DFT results

SrLaCu2P2 (space group P-3m1) by LDA => ΔHf -0.98 eV per atom
intermetallic Y₄RuCo (space group I422, No. 97), using the Sc₄RuCo cell parameters by LDA => calculated E_gap 0.00 eV
rubidium vanadium iodide (RbVI₃) (space group P6₃/mmc, No. 194) by PBEsol (remark: not the ground state; doubtful) => hole effective mass (harmonic mean over directions) 2.780 mₑ
MgCa₅SSe₅ (space group Cm, No. 8) by r2SCAN => volume 24.7 A^3/atom
intermetallic PdCuAl₂ (space group P4/mmm, No. 123), using the PdCuZn₂ cell parameters by r2SCAN (remark: without LO-TO splitting) => ω_max(Γ) 357 cm⁻¹
WNbSSe₃ (space group P3m1, No. 156), at a pressure of 2 GPa by GFN1-xTB (tight binding) => DOS within ~0.2 eV of EF 0.786 states/eV per atom
Sr₂N₂Cl (space group C2/c, No. 15), (001)-plane biaxial strain: -2% by r2SCAN => DOS within ~0.2 eV of EF 0.429 states/eV per atom, E_strain 4.799 meV/atom, average in-plane stress (tensile positive) -2.052 GPa
GaAl2N3 (space group Immm) by PBEsol => volume 8.7 A^3/atom
intermetallic CaMg₃ (space group Fm3̄m, No. 225) by PET-OMAD-S (machine-learned potential) => ΔHf -0.06 eV per atom
NaGeNO (space group Pmmn, No. 59) by MACE-MPA-0 (machine-learned potential) => ΔHf -0.86 eV per atom
Ga₂In₃As₂P₃ (space group R3m, No. 160) by PET-MAD-S 1.6+D3(BJ) (machine-learned potential) => lowest optical phonon frequency at Γ (imaginary shown as negative) 36.54 cm⁻¹, orientation-averaged phonon thermal conductivity at 300 K 18.05 W/mK, 300 K lattice thermal conductivity (LTC) transverse to the c axis 19.98 W/mK, c-axis component of the lattice thermal conductivity tensor at 300 K 14.20 W/mK, isotropic average of the lattice thermal conductivity tensor at 300 K in the absence of isotopic disorder 18.18 W/mK
TaVIr2O8 (space group Immm) by r2SCAN (remark: without LO-TO splitting) => ω_max(Γ) 828 cm⁻¹
MgB₂C₂ (space group Pnnm, No. 58), sheared by +1.8% between the [010] and [001] axes by r2SCAN => mean nearest-neighbour (NN) spacing 1.717 Å, minimum first-shell distance around C 1.570 Å, longest C–X distance (X = first-shell neighbor) 1.591 Å
PrRuSi (space group P4/nmm) by PBEsol (remark: doubtful: a missing or small moment may come from starting with too little spin, or none) => DOS within ~0.2 eV of EF 5.109 states/eV per atom
BaS3 (space group Aea2), -1.2% uniaxial strain along [010] by r2SCAN => longest Ba–X distance (X = first-shell neighbor) 3.599 Å, mean lateral strain ε_lat 0.618 %
Ba₃S₂Te (space group P3̄m1, No. 164) by AM05 => Debye temperature from elastic constants 217.0 K